{"compound": "FNa₃Te", "space_group": "Pm3̄m, #221", "method": "DFT (r2SCAN)", "E_f [eV per atom]": -1.9}
{"compound": "CaGe₂O₉Ti₂", "space_group": "R3̄c, #167", "method": "DFT (PBEsol)", "E_f [eV per atom]": -2.5}
{"compound": "HfMgO₈Sb₂", "space_group": "Immm, #71", "method": "DFT (r2SCAN)", "E_f [eV per atom]": -2.4}
{"compound": "Cu2HgSnTe2I2", "space_group": "Pmma", "method": "DFT (r2SCAN)", "E_f [eV per atom]": -0.2}
{"compound": "nickel bromate", "space_group": "Pa3̄, #205", "method": "r²SCAN+U", "E_f [eV per atom]": -0.2}
{"compound": "β-indium(III) iodide", "method": "DFT (r2SCAN)", "E_f [eV per atom]": -0.6, "experiment": "formation enthalpy -238 kJ/mol, or -0.617 eV/atom (298 K)"}
{"compound": "bismuth dioxide", "space_group": "C2/c, #15", "method": "r²SCAN+rVV10", "E_f [eV per atom]": -1.2}
{"compound": "B₂La₂MgO₇", "space_group": "P4̄2₁m, #113", "method": "hybrid DFT (HSE06)", "E_f [eV per atom]": -3.1}